{"formula": "barium iridate", "sg": "P6₃/mmc", "xc": "HSE06 hybrid DFT", "calculated band gap [eV]": 0.0, "experiment": "BaIrO3 (9R, C2/m): optical gap 0.15 eV (single crystal, approximate, gap opening below the 180 K magnetic transition)"}
{"formula": "CrGa₂Te₄", "sg": "P-3m1", "xc": "r²SCAN+rVV10", "lightness (L*)": 62, "CIELAB a*": 1, "CIELAB b* (+ yellow, − blue)": -7, "CIELAB chroma": 7}
{"formula": "CuPd₂La₂", "sg": "Immm", "xc": "r2SCAN meta-GGA", "shear modulus G [GPa]": 18.0, "E [GPa]": 50.3, "Poisson ratio": 0.40, "density [g/cm3]": 8.26, "bulk modulus −V(∂P/∂V) [GPa]": 82.0, "universal anisotropy": 1.9}
{"formula": "Al₆RuCo₅", "sg": "Cmmm", "xc": "r2SCAN meta-GGA", "bulk modulus B [GPa]": 182}
{"formula": "Ga₆HfSc₂", "sg": "P6/mmm", "xc": "r2SCAN meta-GGA", "intensity reflection coefficient at 450 nm [%]": 55, "intensity reflection coefficient at 550 nm [%]": 53, "intensity reflection coefficient at 633 nm [%]": 51, "intensity reflection coefficient at 650 nm [%]": 52}
{"formula": "Rh₄NiLa₂Ge₃", "sg": "P-4m2", "xc": "r2SCAN meta-GGA", "remark": "metallic, and in good metals electrons carry most of the heat", "bulk-to-shear modulus ratio": 3.26, "longitudinal wave speed c_L [km s⁻¹]": 4.76, "transverse wave speed c_T [km s⁻¹]": 2.22, "average acoustic velocity [km s⁻¹]": 2.50, "Debye temperature θ_D [K]": 283, "minimum lattice thermal conductivity [W/(m·K)]": 0.74}
{"formula": "In₂CoY₆", "sg": "Fm-3m", "xc": "r2SCAN meta-GGA", "nearest-neighbour Y–Co distance [Å]": 2.53, "nearest-neighbour Y–In distance [Å]": 3.55}
{"formula": "AgKRbF₆", "sg": "Cm", "xc": "r2SCAN meta-GGA", "average atomic basin volume of rubidium from Bader analysis [Å^3]": 23.0, "average atomic basin volume of potassium from Bader analysis [Å^3]": 19.3, "average atomic basin volume of silver from Bader analysis [Å^3]": 11.0, "average atomic basin volume of fluorine from Bader analysis [Å^3]": 14.7}